(101) surface of α-cristobalite SiO<sub>2</sub> with 4.9 NH<sub>2</sub> groups per nm², band of the scissor of NH2 bonded to Si (the lower in wavenumber of 2 such; 4 modes per cell), simulation cell of 1.6 nm² by PBEsol (remark: not checked against measurements; one of several forms of this termination) -> IR intensity per cell with the field normal to the surface 79 km/mol